DFT results

| Compound | Case | Theory | Remark | Length of the new H-Si bond in the product [Å] | Length of the new Si-Si bond in the product [Å] |
|---|---|---|---|---|---|
| (001)-(2×1) surface of Si, clean away from the reaction site | reaction SiHCl2* → SiCl2* + H* (decomposition of an adsorbed fragment; the group's H moves to a surface Si atom that is three or more bonds from its site, and its Si atom bonds to a surface Si atom that is bonded to its site) at neighbouring atoms of two dimers in one row (Si-SiHCl2 and Si-H), 2.36 nm² cell | r²SCAN+rVV10 | the reference surface isn't in its lowest form; the reference surface relaxed to a lower form | 1.49 | 2.32 |